DFT results

DFT (r2SCAN) predicts that orthorhombic beryllium silicon nitride [Pna2₁] (remark: doubtful: it includes the strain energy of another functional's geometry) has a ΔE relative to P-6m2 of -1175 meV atom⁻¹.

DFT-PBEsol gives h-boron nitride (remark: doubtful: it includes the strain energy of another functional's geometry) a ΔE relative to P-6m2 of 1.34 meV atom⁻¹.

DFT-PBE gives GaScN₂ [P3m1] (remark: doubtful: it includes the strain energy of another functional's geometry) a ΔE relative to P-6m2 of -60.12 meV atom⁻¹.

LDA (VWN) gives monoclinic indium monoselenide [C2/m] (remark: doubtful: it includes the strain energy of another functional's geometry) a ΔE relative to P-6m2 of 2.99 meV atom⁻¹.

WC predicts that Ag₃In [Cmmm] (remark: doubtful: it includes the strain energy of another functional's geometry) has a ΔE relative to P-6m2 of 42.08 meV atom⁻¹.

AM05 gives B2 TiCu (remark: doubtful) a ΔE relative to P-6m2 of -133.1 meV atom⁻¹.

DFT-PBE gives TiTa [Pm-3m] (remark: doubtful: it includes the strain energy of another functional's geometry) a ΔE relative to P-6m2 of -33.29 meV atom⁻¹.

WC predicts that TiNbN₂ [P4/mmm] (remark: doubtful: it includes the strain energy of another functional's geometry) has a ΔE relative to P-6m2 of -84.21 meV atom⁻¹.

DFT (LDA) gives InGaN₂ [Pna2₁] (remark: doubtful: it includes the strain energy of another functional's geometry) a ΔE relative to P-6m2 of -268.9 meV atom⁻¹.

PET-OMAD-S (machine-learned potential) gives gallium(II) telluride [F-43m] (remark: doubtful: it includes the strain energy of another functional's geometry) a ΔE relative to P-6m2 of 306.4 meV atom⁻¹.

WC gives TiV [Cmmm] (remark: doubtful: it includes the strain energy of another functional's geometry) a ΔE relative to P-6m2 of -93.49 meV atom⁻¹.

DFT-PBEsol predicts that InAlN₂ [Pna2₁] has a ΔE relative to P-6m2 of -354.5 meV atom⁻¹.

PBE+D3(BJ) gives beta-GaS [P63/mmc] (started as P63/mmc) a ΔE relative to P-6m2 of 0.40 meV atom⁻¹.

DFT-PBE gives SiSb [P6₃/mmc] a ΔE relative to P-6m2 of -322.9 meV atom⁻¹.

PET-OMAD-S (machine-learned potential) predicts that δ-GaSe [P63mc] (remark: doubtful: it includes the strain energy of another functional's geometry) has a ΔE relative to P-6m2 of 0.20 meV atom⁻¹.

PET-OMAD-S (machine-learned potential) predicts that InGaS2 [I4/mcm] (started as P4/ncc) (remark: doubtful: it includes the strain energy of another functional's geometry) has a ΔE relative to P-6m2 of -22.69 meV atom⁻¹.

DFT-PBE predicts that YAgO₂ [P-6m2] (initial structure: P3m1) has a ΔE relative to P-6m2 of 0.18 meV atom⁻¹.

DFT-PBE gives ZrTiN₂ [P4/mmm] (remark: doubtful: it includes the strain energy of another functional's geometry) a ΔE relative to P-6m2 of -58.66 meV atom⁻¹.

PET-OMat-S (machine-learned potential) gives RhCo [Pm-3m] a ΔE relative to P-6m2 of 126.2 meV atom⁻¹.

DFT-PBEsol predicts that 3C-SiC [F-43m] (remark: doubtful: it includes the strain energy of another functional's geometry) has a ΔE relative to P-6m2 of -561.3 meV atom⁻¹.

DFT (r2SCAN) predicts that MoNbN₂ [P4/mmm] (remark: doubtful: it includes the strain energy of another functional's geometry) has a ΔE relative to P-6m2 of 120.3 meV atom⁻¹.

SevenNet-l3i5 (machine-learned potential) gives LuY [Pm-3m] a ΔE relative to P-6m2 of 65.09 meV atom⁻¹.

PBE+D3(BJ) predicts that CdHgTe₂ [R3m] has a ΔE relative to P-6m2 of -143.2 meV atom⁻¹.

DFT (LDA) gives TiCo [Pm-3m] (remark: doubtful: it includes the strain energy of another functional's geometry) a ΔE relative to P-6m2 of -363.3 meV atom⁻¹.

r²SCAN+rVV10 gives ScAlN₂ [I-42d] a ΔE relative to P-6m2 of -26.51 meV atom⁻¹.

BLYP predicts that Mg₂Zn [R32] (remark: doubtful: it includes the strain energy of another functional's geometry) has a ΔE relative to P-6m2 of -3.72 meV atom⁻¹.

EAM (force field) gives NiCu [Pm-3m] a ΔE relative to P-6m2 of 63.36 meV atom⁻¹.